Computed values

crystal  case  theory  remark  result
tetragonal (P42/nmc) Hf0.5Zr0.5O2 with S on 3.12% of the anion sites  stress-free, one quasi-random Hf16Zr16O62S2 cell  DFT (r2SCAN)  the same calculation in r2SCAN+rVV10 missed its lab check; the tetragonal cell is distorted, and is tetragonal only on average; the cell is held, and may deform if free; functionals disagree widely  tr(ε^S)/3 (static, relative) 35.0; smallest principal component of the clamped static dielectric tensor 19.6; middle principal static relative permittivity at fixed strain 41.0; largest principal static dielectric constant at fixed strain 44.4
monoclinic HfO₂ (P21/c) with uncompensated O vacancies on 3.12% of O sites  stress-free, Hf32O62 cell  hybrid DFT (HSE06)  not checked against measurements  tr(ε^S)/3 (static, relative) 17.1; tr(ε∞)/3 4.62; smallest principal component of the clamped static dielectric tensor 14.4; middle principal static relative permittivity at fixed strain 17.6; largest principal static dielectric constant at fixed strain 19.4
polar Pca2₁ phase of ZrO₂ with 6.25 cat.% Y and 6.25 cat.% Nb  (001) film at 0% biaxial strain, one quasi-random Zr28Y2Nb2O64 cell  r²SCAN+rVV10  not checked against measurements  tr(ε^S)/3 (static, relative) 26.1; film k value (static, out-of-plane, fixed strain) 28.0; tr(ε∞)/3 5.09; static dielectric constant for E ∥ a (long axis), clamped cell 22.1; strain-clamped static dielectric constant εbb 28.1; ε33^S (static, polar axis c) 28.0
polar orthorhombic (Pca21) Hf0.5Zr0.5O2 with Mn on 9.38% of the cation sites and compensating vacancies on 4.69% of the O sites  stress-free, one quasi-random Zr15Hf14Mn3O61 cell  r²SCAN+rVV10  -  tr(ε^S)/3 (static, relative) 24.5; static dielectric constant for E ∥ a (long axis), clamped cell 20.6; strain-clamped static dielectric constant εbb 24.7; ε33^S (static, polar axis c) 28.3
Gd,Ga-codoped m-Hf₀.₅Zr₀.₅O₂ (P21/c), 6.25% Gd and 6.25% Ga per cation site, compensating V_O on 3.12% of O sites  stress-free, one quasi-random Hf14Zr14Gd2Ga2O62 cell  DFT (LDA)  -  tr(ε^S)/3 (static, relative) 19.1; smallest principal component of the clamped static dielectric tensor 16.1; middle principal static relative permittivity at fixed strain 20.5; largest principal static dielectric constant at fixed strain 20.8
polar orthorhombic (Pca21) ZrO2 with Er on 6.25% of the cation sites and compensating vacancies on 1.56% of the O sites  (111) film at +2% biaxial strain, one quasi-random Zr30Er2O63 cell  DFT (LDA)  not checked against measurements  tr(ε^S)/3 (static, relative) 28.4; film k value (static, out-of-plane, fixed strain) 27.9; tr(ε∞)/3 5.40; static dielectric constant for E ∥ a (long axis), clamped cell 22.5; strain-clamped static dielectric constant εbb 29.5; ε33^S (static, polar axis c) 33.2
Ti-doped t-ZrO₂ (P42/nmc, 9.38% Ti on cation sites)  stress-free, one quasi-random Zr29Ti3O64 cell  DFT (r2SCAN)  the same calculation in r2SCAN+rVV10 missed its lab check; the cell is held, and may deform if free  tr(ε^S)/3 (static, relative) 52.4; smallest principal component of the clamped static dielectric tensor 18.6; middle principal static relative permittivity at fixed strain 67.5; largest principal static dielectric constant at fixed strain 71.0
rutile TiO₂ supercell (8 formula units) containing 2 oxygen vacancies and 2 Zn substituting for Ti  lowest arrangement found, stress-free, space group P1, the ideal rutile cell's axes a ≤ b, single domain at 0 K and fixed strain  DFT-PBEsol  the same calculation in r2SCAN+rVV10 missed its lab check; the rutile cell is probably only metastable; the cell is polar, so this may be a frozen ferroelectric's response; undoped rutile TiO2 comes out much too soft  average static dielectric constant 33.2; static dielectric constant along a 37.1; static εr along b 36.7; c-axis static κ 25.7
polar Pca2₁ HfO₂ containing Cd on 6.25% of cation sites together with compensating O-site vacancies on 3.12% of O sites  stress-free, one quasi-random Hf30Cd2O62 cell  DFT (LDA)  -  tr(ε^S)/3 (static, relative) 20.7; static dielectric constant for E ∥ a (long axis), clamped cell 19.0; strain-clamped static dielectric constant εbb 21.9; ε33^S (static, polar axis c) 21.3
Al/W co-substituted Hf₀.₅Zr₀.₅O₂ (monoclinic, P21/c) with cation fractions of 6.25% and 3.12%, respectively  stress-free, one quasi-random Zr15Hf14Al2WO64 cell  r²SCAN+rVV10  -  tr(ε^S)/3 (static, relative) 19.0; smallest principal component of the clamped static dielectric tensor 15.6; middle principal static relative permittivity at fixed strain 19.7; largest principal static dielectric constant at fixed strain 21.6
polar Pca2₁ Hf₀.₅Zr₀.₅O₂ containing Sr on 6.25% of cation sites together with compensating O-site vacancies on 3.12% of O sites  (111) film at 0% biaxial strain, one quasi-random Hf15Zr15Sr2O62 cell  DFT (r2SCAN)  not checked against measurements  tr(ε^S)/3 (static, relative) 24.1; film k value (static, out-of-plane, fixed strain) 25.0; tr(ε∞)/3 4.75; static dielectric constant for E ∥ a (long axis), clamped cell 21.7; strain-clamped static dielectric constant εbb 24.3; ε33^S (static, polar axis c) 26.2
P42/nmc tetragonal ZrO₂ containing 3.12% scandium and 3.12% tantalum on the metal sites  stress-free, one quasi-random Zr30ScTaO64 cell  hybrid DFT (HSE06)  the same calculation in r2SCAN+rVV10 missed its lab check; functionals disagree widely  tr(ε^S)/3 (static, relative) 74.1; smallest principal component of the clamped static dielectric tensor 19.1; middle principal static relative permittivity at fixed strain 84.2; largest principal static dielectric constant at fixed strain 119.2
calcium-doped HfO₂, monoclinic P21/c polymorph, 3.12% cation-site substitution, 1.56% of O sites vacant as compensation  clamped to the polar phase's (001) plane at +3% biaxial strain, in its own lowest orientation, one quasi-random Hf31CaO63 cell  DFT (LDA)  not checked against measurements  tr(ε^S)/3 (static, relative) 17.5; εzz(0) at fixed strain, z along the film normal, long and twofold axes perpendicular to z 19.3; tr(ε∞)/3 4.89; smallest principal component of the clamped static dielectric tensor 15.0; middle principal static relative permittivity at fixed strain 18.3; largest principal static dielectric constant at fixed strain 19.4
polar orthorhombic (Pca21) ZrO2 with uncompensated vacancies on 1.56% of the O sites  (111) film at +2% biaxial strain, Zr32O63 cell  DFT-PBEsol  not checked against measurements  tr(ε^S)/3 (static, relative) 29.1; film k value (static, out-of-plane, fixed strain) 27.9; tr(ε∞)/3 5.79; static dielectric constant for E ∥ a (long axis), clamped cell 24.0; strain-clamped static dielectric constant εbb 31.8; ε33^S (static, polar axis c) 31.6
Y/Ta co-substituted Hf₀.₅Zr₀.₅O₂ (monoclinic, P21/c) with cation fractions of 6.25% and 6.25%, respectively  stress-free, one quasi-random Hf14Zr14Y2Ta2O64 cell  r²SCAN+rVV10  -  tr(ε^S)/3 (static, relative) 19.0; smallest principal component of the clamped static dielectric tensor 15.4; middle principal static relative permittivity at fixed strain 20.0; largest principal static dielectric constant at fixed strain 21.6
polar Pca2₁ ZrO₂ containing Sr on 3.12% of cation sites together with compensating O-site vacancies on 1.56% of O sites  (111) film at +3% biaxial strain, one quasi-random Zr31SrO63 cell  DFT (r2SCAN)  not checked against measurements; the polar phase is strongly distorted  tr(ε^S)/3 (static, relative) 35.1; film k value (static, out-of-plane, fixed strain) 37.4; tr(ε∞)/3 4.93; static dielectric constant for E ∥ a (long axis), clamped cell 24.0; strain-clamped static dielectric constant εbb 35.0; ε33^S (static, polar axis c) 46.3
t-phase ZrO₂ (P42/nmc) with 6.25% Sm (cation-site basis) and 1.56% compensating O vacancies (O-site basis)  stress-free, one quasi-random Zr30Sm2O63 cell  r²SCAN+rVV10  this method missed its lab check  tr(ε^S)/3 (static, relative) 42.1; smallest principal component of the clamped static dielectric tensor 21.5; middle principal static relative permittivity at fixed strain 51.8; largest principal static dielectric constant at fixed strain 53.0
anatase TiO2 with 1 Zn for Ti and 1 O vacancy in 12 formula units  lowest arrangement found, stress-free, space group Cm, the ideal anatase cell's axes a ≤ b, single domain at 0 K and fixed strain  DFT (LDA)  the same calculation in r2SCAN+rVV10 missed its lab check  average static dielectric constant 34.2; static dielectric constant along a 38.2; static εr along b 40.3; c-axis static κ 24.0
Hf₀.₅Zr₀.₅O₂ (Pca2₁) doped with Ti at 6.25% of the cation sublattice  (111) film at +1% biaxial strain, one quasi-random Hf15Zr15Ti2O64 cell  DFT (r2SCAN)  not checked against measurements  tr(ε^S)/3 (static, relative) 27.1; film k value (static, out-of-plane, fixed strain) 26.4; tr(ε∞)/3 4.96; static dielectric constant for E ∥ a (long axis), clamped cell 22.4; strain-clamped static dielectric constant εbb 29.5; ε33^S (static, polar axis c) 29.5
t-phase Hf₀.₅Zr₀.₅O₂ (P42/nmc) with 6.25% Y (cation-site basis) and 1.56% compensating O vacancies (O-site basis)  clamped to the polar phase's (111) plane at 0% biaxial strain, in its own lowest orientation, one quasi-random Hf15Zr15Y2O63 cell  DFT (LDA)  the same calculation in r2SCAN+rVV10 missed its lab check  tr(ε^S)/3 (static, relative) 39.0; static εzz at fixed strain, z along the film normal and the fourfold axis at about 55° to z 37.2; smallest principal component of the clamped static dielectric tensor 22.3; middle principal static relative permittivity at fixed strain 43.5; largest principal static dielectric constant at fixed strain 51.0
ZrO₂ (Pca2₁) doped with C at 6.25% of the cation sublattice  stress-free, one quasi-random Zr30C2O64 cell  DFT (r2SCAN)  -  tr(ε^S)/3 (static, relative) 24.4; static dielectric constant for E ∥ a (long axis), clamped cell 21.1; strain-clamped static dielectric constant εbb 24.8; ε33^S (static, polar axis c) 27.4
t-phase Hf₀.₅Zr₀.₅O₂ (P42/nmc) with 3.12% Pb (cation-site basis) and 1.56% compensating O vacancies (O-site basis)  stress-free, one quasi-random Zr16Hf15PbO63 cell  r²SCAN+rVV10  this method missed its lab check; the cell is held, and may deform if free; linear only in small fields; functionals disagree widely  tr(ε^S)/3 (static, relative) 70.0; smallest principal component of the clamped static dielectric tensor 19.7; middle principal static relative permittivity at fixed strain 82.6; largest principal static dielectric constant at fixed strain 107.8
tetragonal (P42/nmc) HfO2 with Al on 12.5% of the cation sites and compensating vacancies on 3.12% of the O sites, with the dopants clustered on neighbouring sites  stress-free, Hf28Al4O62 cell  DFT-PBEsol  the same calculation in r2SCAN+rVV10 missed its lab check; the tetragonal cell is distorted, and is tetragonal only on average  tr(ε^S)/3 (static, relative) 28.4; smallest principal component of the clamped static dielectric tensor 18.3; middle principal static relative permittivity at fixed strain 28.8; largest principal static dielectric constant at fixed strain 38.3
polar orthorhombic (Pca21) HfO₂  (101) film at 0% biaxial strain  r²SCAN+rVV10  not checked against measurements  tr(ε^S)/3 (static, relative) 20.9; film k value (static, out-of-plane, fixed strain) 20.0; tr(ε∞)/3 4.73; static dielectric constant for E ∥ a (long axis), clamped cell 18.7; strain-clamped static dielectric constant εbb 22.8; ε33^S (static, polar axis c) 21.3
t-phase ZrO₂ (P42/nmc) with 6.25% Pr (cation-site basis) and 1.56% compensating O vacancies (O-site basis)  stress-free, one quasi-random Zr30Pr2O63 cell  DFT (LDA)  the same calculation in r2SCAN+rVV10 missed its lab check  tr(ε^S)/3 (static, relative) 39.7; smallest principal component of the clamped static dielectric tensor 22.7; middle principal static relative permittivity at fixed strain 45.9; largest principal static dielectric constant at fixed strain 50.4
Ruddlesden–Popper (RP) compound Ba₃Zr₂O₇  (001) film at +2% biaxial strain, space group Cmcm, the ideal Ruddlesden-Popper cell's axes a ≤ b, single domain at 0 K and fixed strain  DFT-PBEsol  not checked against measurements  average static dielectric constant 90.9; static relative permittivity along the film normal 22.8; static dielectric constant along a 125; static εr along b 125; c-axis static κ 22.8
t-phase HfO₂ (P42/nmc) with 18.8% Cr (cation-site basis) and 4.69% compensating O vacancies (O-site basis)  stress-free, one quasi-random Hf26Cr6O61 cell  r²SCAN+rVV10  this method missed its lab check; the tetragonal cell is distorted, and is tetragonal only on average  tr(ε^S)/3 (static, relative) 23.7; smallest principal component of the clamped static dielectric tensor 18.8; middle principal static relative permittivity at fixed strain 25.0; largest principal static dielectric constant at fixed strain 27.2
ZrO₂ (monoclinic, P21/c)  clamped to the polar phase's (011) plane at -3% biaxial strain, in its own lowest orientation  r²SCAN+rVV10  not checked against measurements  tr(ε^S)/3 (static, relative) 20.6; static permittivity normal to the film (at fixed strain, with its long axis at about 45° to the film's normal, its twofold axis in the film's plane and the normal within its acute angle) 19.2; tr(ε∞)/3 4.85; smallest principal component of the clamped static dielectric tensor 16.7; middle principal static relative permittivity at fixed strain 20.7; largest principal static dielectric constant at fixed strain 24.4
Ce-doped t-Hf₀.₅Zr₀.₅O₂ (P42/nmc, 6.25% Ce on cation sites)  clamped to the polar phase's (111) plane at -2% biaxial strain, in its own lowest orientation, one quasi-random Hf15Zr15Ce2O64 cell  DFT-PBEsol  the same calculation in r2SCAN+rVV10 missed its lab check; the tetragonal cell is distorted, and is tetragonal only on average  tr(ε^S)/3 (static, relative) 26.9; static εzz at fixed strain, z along the film normal and the fourfold axis at about 55° to z 24.6; smallest principal component of the clamped static dielectric tensor 18.1; middle principal static relative permittivity at fixed strain 29.2; largest principal static dielectric constant at fixed strain 33.3
rutile TiO₂ with 1 Ti replaced by Ca and 2 by Ta in a supercell of 16 formula units  lowest arrangement found, stress-free, space group P1, the ideal rutile cell's axes a ≤ b, single domain at 0 K and fixed strain  r²SCAN+rVV10 with PBEsol's Born charges and ε∞  this method missed its lab check; the rutile cell can't hold a distortion that may lower it; functionals disagree on how polar it is; the cell is polar, so this may be a frozen ferroelectric's response; undoped rutile TiO2 comes out much too soft  average static dielectric constant 174; static dielectric constant along a 139; static εr along b 140; c-axis static κ 243
rutile TiO₂ supercell (16 formula units) containing 1 oxygen vacancy and 2 Al substituting for Ti  lowest arrangement found, (001) film at -2% biaxial strain, space group Cm, the ideal rutile cell's axes a ≤ b, single domain at 0 K and fixed strain  DFT-PBEsol  the same calculation in r2SCAN+rVV10 missed its lab check; the rutile cell can't hold a distortion that may lower it; a very soft mode makes the permittivity uncertain normal to the film; functionals disagree over twofold along one direction; functionals disagree on whether it's polar; the cell is polar, so this may be a frozen ferroelectric's response; undoped rutile TiO2 comes out much too soft  average static dielectric constant 730; static relative permittivity along the film normal 2010; static dielectric constant along a 86.4; static εr along b 86.4; c-axis static κ 2010
substoichiometric polar Pca2_1 Hf₀.₇₅Zr₀.₂₅O₂ with uncompensated oxygen vacancies occupying 3.12% of the O sublattice  stress-free, one quasi-random Hf24Zr8O62 cell  DFT-PBEsol  not checked against measurements  tr(ε^S)/3 (static, relative) 23.4; tr(ε∞)/3 5.71; static dielectric constant for E ∥ a (long axis), clamped cell 20.8; strain-clamped static dielectric constant εbb 25.6; ε33^S (static, polar axis c) 23.8